Calculated properties

At the DFT (r2SCAN) level, La20Co8C12Te7 (Fm-3m) shows a volume of 23 Å³ per atom.
At the DFT (r2SCAN) level, SrMnGa3 (Pm-3m) shows a formation energy of -0.4 eV per atom.
At the DFT (r2SCAN) level, BaSrCu2Sn4 (Amm2) shows a shear modulus of 29.4 GPa, a Young's modulus of 74.2 GPa, a Poisson ratio of 0.26, a density of 6.49 g/cm³, a hydrostatic bulk modulus of 51.1 GPa and a universal anisotropy index of 0.40.
According to r2SCAN+rVV10, BaSr2CdBr8 (P2/m) has a formation energy of -2.0 eV per atom.
At the DFT (r2SCAN) level, Rb2BaBi2O7 (I4/mmm) shows an absorption of a small sphere in water (400 to 700 nm) of 5.4 μm²/μm³ and an absorption of a small sphere in water (700 to 1350 nm) of 4.8 μm²/μm³.
At the r2SCAN+U level, Tl3Mn2SnF9 (P-3m1) shows an energy above hull of 59 meV/atom, a density of 6.66 g/cm³ and a formation energy with spin-orbit coupling of -2.369 eV/atom.
According to DFT (r2SCAN), the Mössbauer hyperfine parameters of 237Np in CsRb2Np3O12 (R-3m) has an isomer shift against NpAl2 (Np) of -79 mm/s, a quadrupole coupling (Np) of 224.94 mm/s, a field gradient Vzz (Np) of 115 ×10²¹ V/m² and a field gradient's asymmetry (Np) of 0.17.
According to hybrid DFT (HSE06), FePoBr6 (P-1) has a calculated least direct gap of 2.96 eV and a calculated band gap with spin-orbit coupling of 1.69 eV.